First-principles data

## NbZrHfVO8 (I-4, tetragonal)
LAK results
remark: doubtful: it includes the strain energy of another functional's geometry
mixing energy relative to VHf2NbO8 and VZr2NbO8 in the I-4 structure: 1.333 meV/atom